Formula & Symmetry & Method & E_f [eV atom⁻¹] \\
\hline
PtFe8Ta3 & R3m, #160 & r²SCAN & -0.15 \\
chalcopyrite CdSiSb2 & - & r2SCAN+rVV10 & 0.04 \\
GaPdMgBa & R3m, #160 & r²SCAN & -0.49 \\
Fe2CoAl & Immm & r²SCAN & -0.24 \\
La2Co2Al2C & C2/m & r²SCAN & -0.35 \\
AlRh3Fe2 & Cmmm, #65 & r²SCAN & -0.54 \\
IrMnBaO6 & P312, #149 & r2SCAN+U & -1.80 \\
Sn4Ir3RhCa2 & P-4m2, #115 & r²SCAN & -0.55 \\